{"compound": "MnIr5", "system": "(010) film, about 11 Å thick, with Pt for the outermost Ir", "method": "BEEF-vdW", "net magnetization [Bohr magnetons per atom]": 0.5}
{"compound": "Ag3Al3Co(11-20) slab", "space_group": "R3m, #160", "system": "film thickness 7.1 Å", "method": "DFT (r2SCAN)", "net magnetization [Bohr magnetons per atom]": 0.2}
{"compound": "D019 Fe3Ga", "method": "DFT-PBEsol", "net magnetization [Bohr magnetons per atom]": 1.6}
{"compound": "BaIrOPtS5", "space_group": "P1, #1", "method": "hybrid DFT (HSE06)", "net magnetization [Bohr magnetons per atom]": 0.1}
{"compound": "Os2PuSi2(100) slab", "space_group": "I4/mmm, #139", "system": "film thickness 8.2 Å", "method": "DFT (r2SCAN)", "net magnetization [Bohr magnetons per atom]": 1.0}
{"compound": "Ni5Si(010) slab", "space_group": "Pmmn, #59", "system": "film thickness 10.9 Å", "method": "hybrid DFT (HSE06)", "remark": "doubtful: the cells may be in different spin or electronic states, so their differences needn't come from the stated change", "net magnetization [Bohr magnetons per atom]": 0.5}
{"compound": "Mn2GeBr6", "space_group": "C2/m", "system": "sheet, 1 layer", "method": "vdW-DF-C09", "net magnetization [Bohr magnetons per atom]": 1.1}
{"compound": "Co2Mo2W(110) slab", "space_group": "I4mm, #107", "system": "film thickness 8.8 Å", "method": "DFT (r2SCAN)", "net magnetization [Bohr magnetons per atom]": 0.3}
{"compound": "GeMn2Rh3(010) slab", "space_group": "Cmmm, #65", "system": "film thickness 19.2 Å", "method": "hybrid DFT (HSE06)", "net magnetization [Bohr magnetons per atom]": 1.6}
{"compound": "half-Heusler BiGdPd(110) slab", "system": "film thickness 4.7 Å", "method": "PBEsol+SOC", "net magnetization [Bohr magnetons per atom]": 2.3}
{"compound": "Ag2Al2Co", "space_group": "R3m, #160", "method": "r2SCAN+rVV10", "net magnetization [Bohr magnetons per atom]": 0.3}
{"compound": "AgAu2Mn(100) slab", "space_group": "I-4m2, #119", "system": "film thickness 6.0 Å", "method": "DFT (LDA)", "net magnetization [Bohr magnetons per atom]": 1.1}
{"compound": "TiCo3", "system": "(0001) film, about 8 Å thick, with Ta for the outermost Ti", "method": "BEEF-vdW", "net magnetization [Bohr magnetons per atom]": 0.7}
{"compound": "Ni4Rh(110) slab", "space_group": "I4/mmm, #139", "system": "film thickness 7.2 Å", "method": "hybrid DFT (HSE06)", "remark": "doubtful: the run may have ended in a false, metastable or unconverged electronic or spin state", "net magnetization [Bohr magnetons per atom]": 0.9}
{"compound": "Cd3Gd", "space_group": "P63/mmc, #194", "method": "PBEsol+SOC", "net magnetization [Bohr magnetons per atom]": 1.8}
{"compound": "S3TiV(100) slab", "space_group": "P21/m, #11", "system": "film thickness 11.4 Å", "method": "BEEF-vdW", "net magnetization [Bohr magnetons per atom]": 0.2}